First-principles data

Crystal  Case  Theory  Remark  Result
α-cristobalite SiO2(101) with 4.9 single silanols per nm²  band of the O-H stretch of weakly hydrogen-bonded OH bonded to Si (the lower in wavenumber of 2 such; 3 modes per cell) at the reacting site before the step O-H* + Si(nPr)(OMe)3 → O-Si(nPr)(OMe)2* + MeOH, 1.6 nm² cell  r2SCAN+rVV10  -  average bond length for the stretching mode 0.968 Å; Cartesian force constant of the bonded pair projected onto the bond axis 47.1 eV/Å²; hydrogen-bonding distance r(H···O) 2.30 Å
clean 2×1-reconstructed Si(001) surface  band of the Ge-N stretch of NH2 bonded to Ge (mixed with the wag of NH2 bonded to Ge; one mode per cell) at the reacting site after the step NH3(g) → NH2* + H* (at neighbouring atoms of two dimers in one row (bare Ge and bare Ge)), lateral cell size 2.4 nm²  rev-vdW-DF2  the product may have lower forms  average bond length for the stretching mode 1.880 Å